DFT results

ωB97X-D3(BJ) gives gaseous InH(OiPr)⁻ (singlet, anion of: hydrido(isopropoxo)indium) a centre-to-ligand In–H distance of 1.907 angstrom, a distance between In and O of 2.124 angstrom and an angle between the In–H and In–O bonds of 93 degrees.

PBE0-D3(BJ) predicts that gaseous InH3(NH2Me) has an In-H bond length (central atom to ligand) of 1.739 angstrom, an In-N bond length (central atom to ligand) of 2.373 angstrom, an IAO charge on the central In of 0.40 e and a Bader partial charge on the In centre of 1.12 e.

PBE0-D3(BJ) gives gaseous InH(NMe2)2 an In-H bond length (central atom to ligand) of 1.708 angstrom, an In-N bond length (central atom to ligand) of 2.018 angstrom, an IAO charge on the central In of 0.86 e and a Bader partial charge on the In centre of 1.41 e.

ωB97X-D3(BJ) gives gaseous InH2(OH)⁺ (doublet, cation of: dihydrido(hydroxo)indium) a centre-to-ligand In–H distance of 1.663 angstrom, a distance between In and O of 2.366 angstrom, a H–In–H valence angle of 168 degrees and an angle between the In–H and In–O bonds of 96 degrees.

ωB97X-D3(BJ) predicts that gaseous InH2(OSiMe3)⁻ (doublet, anion of: dihydrido(trimethylsiloxo)indium) has a centre-to-ligand In–H distance of 1.784 angstrom, a distance between In and O of 2.109 angstrom, a H–In–H valence angle of 114 degrees and an angle between the In–H and In–O bonds of 104 degrees.

PBE0-D3(BJ) predicts that gaseous InH2Et has an In-H bond length (central atom to ligand) of 1.733 angstrom, an In-C bond length (central atom to ligand) of 2.166 angstrom, an IAO charge on the central In of 0.68 e and a Bader partial charge on the In centre of 1.13 e.